Simulation summary

formula & space group & system & method & distance between silicon and its closest atom in the bulk, charge +1 [angstrom] & Löwdin charge of Si in the bulk, charge state +1 [e] \\
\hline
InP & F-43m & Si on In's site at the perfect screw dislocation, Burgers vector 1/2⟨110⟩, line along ⟨110⟩, core structure: glide set, reconstructed with a double period, one defect per 16.7 Å of line & r2SCAN & 2.31 & 0.48 \\